Formula & Space group & System & Functional & Remark & Result \\
\hline
Y₄RuCu₃(110) surface & P4/mmm & d_slab = 9.6 Å & r2SCAN+SOC & - & near-Fermi-level density of states (DOS, window half-width ≈ 0.2 eV) 0.803 states/eV per atom \\
SnGe₆Si & Cm & v_Ge× (site 10 of 12), supercell size: 48 atoms, reference: pure elements & BEEF-vdW & doubtful: it includes the strain energy of another functional's geometry & formation energy E_f 0.07 eV \\
TaVMnOs & I4/mmm & - & GGA-PBEsol & - & formation energy -0.25 eV per atom \\
TaNbW₂(110) surface & P4/mmm & d_slab = 9.1 Å & r²SCAN & - & calculated band gap 0.00 eV \\
Pd3NiS4 & P42/m & - & M11 & - & calculated largest energy gap near the Fermi level 5.253 eV; calculated energy gap between occupied and unoccupied states 5.253 eV \\
MgZn₃Se₂S₂ & Cmm2 & - & r²SCAN & - & cell volume per atom 21.8 A^3/atom \\
CdZnGeO4 & Cmcm & neutral Zn vacancy, 28-atom cell, from the pure elements & r2SCAN+D3(BJ) & - & formation energy E_f 6.60 eV \\
GaAl5 & P-6m2 & - & HISS+SOC & doubtful & near-Fermi-level density of states (DOS, window half-width ≈ 0.2 eV) 0.358 states/eV per atom \\